Benchmark for EuGe2 (P-3m1)

Density: calculated: PBE 6.86 g/cm³; r2SCAN 6.91 g/cm³; PBEsol 7.364 g/cm³ | expt.: 6.67 g/cm³ (hexagonal, EuGe2 type, pycnometry)
Lattice constant a: calculated: PBEsol 4.14 Å | expt.: 4.102 Å (hexagonal, EuGe2 type); 4.095 Å (EuGe2 type, powder X-ray diffraction)
Lattice constant c: calculated: PBEsol 4.514 Å | expt.: 4.998 Å (EuGe2 type, powder X-ray diffraction); 4.995 Å (hexagonal, EuGe2 type)